Carbon-site boron paired with silicon on the carbon site in 4H-SiC in No. 186 (4H, q = -1, C site (4 × Si at 1.89 Å)) was studied in DFT (r2SCAN) (remark: such values missed their lab check; the frozen core may make Si's shifts 10 to 20% too large), where its initial-state chemical shift of the silicon 2p binding energy for one atom 1.3 Å from the centre of the defect, referenced to the perfect lattice equals -1.64 eV, its initial-state chemical shift of the silicon 2p binding energy for one atom 1.6 Å from the centre of the defect, referenced to the perfect lattice equals -3.27 eV, its mean initial-state Si 2p binding energy shift of 2 atoms at 2.4 Å from the defect centre, relative to the pristine crystal equals -1.04 eV, its initial-state chemical shift of the silicon 2p binding energy for one atom 2.6 Å from the centre of the defect, referenced to the perfect lattice equals -0.95 eV, its initial-state chemical shift of the silicon 2p binding energy for one atom 2.7 Å from the centre of the defect, referenced to the perfect lattice equals -0.87 eV and its initial-state chemical shift of the silicon 2p binding energy for one atom 3.3 Å from the centre of the defect, referenced to the perfect lattice equals -1.13 eV.